Simulation summary

Calculations on SbH4Br [P4/nmm] with RPA@r2SCAN yield a formation energy of 0.08 eV per atom.
Calculations on lithium selenate [P4<sub>1</sub>22] with SOGGA (remark: doubtful: it includes the strain energy of another functional's geometry) yield a formation energy of -1.39 eV per atom. When Li2SeO4 (R-3) is measured, the formation enthalpy is -1127.7 kJ/mol (single crystal, 298.15 K, solution calorimetry).
With HSE06 hybrid DFT, we obtain for Ga<sub>2</sub>AlPAs<sub>2</sub> [Imm2] a formation energy of -0.54 eV per atom.
Calculations on HfPtS4 [C2/m] with r2SCAN+D3(BJ) yield a formation energy of -1.17 eV per atom.